DFT results

With r2SCAN+rVV10, we obtain for MnPt2Al4 in R-3m a density of electronic states g(E) within roughly 0.2 eV on either side of the Fermi level of 0.278 states/eV per atom, a spin polarization around the Fermi energy of 32.70 % and a max. atomic spin moment ms of 3.672 Bohr magnetons. Calculations on TiNb2Ru4Al in R-3m (+1% biaxial strain in the (0001) plane) with SevenNet-0 (machine-learned potential) yield a volume per atom of 15.2 Å³ per atom. With PET-MAD-S 1.6+D3(BJ) (machine-learned potential), we obtain for C12H4I4O2S4 in P-1, triclinic a lowest zone-centre optic mode frequency (negative when imaginary) of 33.53 1/cm. Calculations on chalcopyrite CuGaTe2 with PET-OMat-S (machine-learned potential) yield a volume per atom of 28.2 Å³ per atom. Calculations on TaMoCN in P3m1, trigonal ((0001) in-plane biaxial strain of -0.5%) with r²SCAN yield a density of electronic states g(E) within roughly 0.4 eV on either side of the Fermi level of 0.361 states/eV per atom, an E_strained − E_unstrained of 1.262 meV per atom and an average in-plane stress (σxx + σyy)/2 (tensile > 0) of -3.664 GPa. Calculations on In2Ga2GeO8 in C2/m, monoclinic (under biaxial strain of -3% in the (001) plane, other dimensions fixed) with MACE-MPA-0 (machine-learned potential) yield an E_strained − E_unstrained of 24.48 meV per atom and an average in-plane stress (σxx + σyy)/2 (tensile > 0) of -10.53 GPa. Calculations on Co5Al4Ge in P4/mmm with PBEsol yield a unit-cell parameter a of 2.833 Å, a c-axis length of 14.15 Å, a density of 6.947 g/cm3 and an average nearest-neighbour interatomic distance of 2.440 Å. With mBEEF, we obtain for Na2InBiI6 in R3, rhombohedral ((0001) in-plane biaxial strain of -0.5%) an electron effective mass of 0.82 m0.